We ran MACE-MPA-0 (machine-learned potential) on tetragonal Zr2CN (P4/mmm) and found that its bulk modulus is 256 GPa. When hexagonal Sn2CGe (P63mc) is calculated with GGA-PBEsol, the bulk modulus is 72 GPa. We ran MACE-MPA-0 (machine-learned potential) on monoclinic La2AlGaO6 (C2/m) and found that its bulk modulus is 178 GPa. We ran PET-OMAD-S (machine-learned potential) on hexagonal Pt6Ge2Si (P-6) and found that its bulk modulus is 206 GPa.